{"compound": "SrBiCuSe3", "space_group": "P21/m", "method": "r2SCAN+rVV10", "mean Sr on-site force constant [N/m]": 62, "mean Bi on-site force constant [N/m]": 91, "mean Cu on-site force constant [N/m]": 43, "mean Se on-site force constant [N/m]": 82}
{"compound": "AuAl5Te8", "space_group": "P-42m", "method": "r2SCAN+rVV10", "mean Au on-site force constant [N/m]": 52, "mean Al on-site force constant [N/m]": 130, "mean Te on-site force constant [N/m]": 113}